Computed values

[GGA-PBEsol] YPdSn in P31m: density of states N(E) averaged over approximately E_F ± 0.4 eV = 0.397 states/eV per atom
[GAM] PdNi, (11-20)-cut slab, around 8 angstroms thick, outermost palladium swapped out for platinum: density of states N(E) averaged over approximately E_F ± 0.2 eV = 1.706 states/eV per atom, spin polarization around the Fermi energy = -79.29 %, largest local magnetic moment (spin contribution) = 0.888 μB
[r²SCAN] Ca2MnNi4Ge3 in C222, Sr_Ca center, 1 of 6 replaced (remark: not the ground state): substitution energy E_sub = 0.40 eV
[r2SCAN+D3(BJ)] Hf2O in Pnnm, (001) facet, thickness t = 7.9 Å: surface energy = 2.33 J/m2